| crystal | case | theory | remark | result |
|---|---|---|---|---|
| a-SiO2 with a surface OH coverage of 4.1 per nm² | reaction [C6H4N3]* + RuO4 → [C6H4N3]O2RuO2* at a full inhibitor layer of benzotriazole (bound by benzotriazole + OH* → C6H4N3* + H2O; 2.1 per nm²), in-plane cell area 1.45 nm², pressure of the gas 10 Pa | transition-state theory on HSE06-D3(BJ)//r2SCAN+rVV10 | not checked against measurements; one patch of a glass that a learned potential made; the product can fall back, so it assumes a further step that takes 1 s; the slab has a lower form; with estimated vibrations | log10 of the net rate per site in s⁻¹ at 150 °C, ignoring competing reactions -0.3; log10 of the net rate per site in s⁻¹ at 250 °C, ignoring competing reactions -0.2; log10 of the net rate per site in s⁻¹ at 350 °C, ignoring competing reactions 0.0 |
| exchange reaction SiH2I2(g) + Al(CH3)3(g) → SiHI2CH3(g) + AlH(CH3)2(g) | - | transition-state theory with Eckart tunneling on ωB97M-V//ωB97X-D3(BJ) | not checked against measurements | log10 of the ratio of reaction rate to collision rate at 100 °C in the high-pressure limit -15.7; log10 of the ratio of reaction rate to collision rate at 200 °C in the high-pressure limit -13.7; log10 of the ratio of reaction rate to collision rate at 300 °C in the high-pressure limit -12.4; log10 of the ratio of reaction rate to collision rate at 400 °C in the high-pressure limit -11.4 |
| fluorinated rutile SnO2(110), with 4.7 terminal F and 4.7 bridging F per nm², after replacing 1.6 O per nm² by 2 F each | 1.29 nm² cell | r2SCAN+rVV10 | a rebuilt layer, which a real surface needn't reach; sensitive to the slab's thickness | initial-state mean Bader charge of the surface tin atoms that go on to bond 1 added F 2.65 e; q_Sn from Bader analysis, averaged over surface Sn with 1 bonded added F, after modification 2.68 e; average initial length of the Sn–O back bonds left unbroken by the modification, for surface Sn atoms that bond to 1 added F 2.077 angstrom; mean Sn–O back-bond length after modification, intact back bonds of surface Sn bonded to 1 added F 2.061 angstrom |
| amorphous HfO2 with 6.7 OH per nm² | F atom (bonded to 2 Hf of the surface) of reacted ClF3 (split into ClF (with no bond to the surface) and 2 × F (on Hf)), coverage 0.84 per nm² | PBEsol ΔSCF on r2SCAN+rVV10 geometries | its lab check passed, but had no case like this; one small patch, and a learned potential made the glass; other products may be lower | F 1s core ionization energy (relative to the vacuum level of the surface with no adsorbate, calibrated using one experimental peak) 688.87 eV |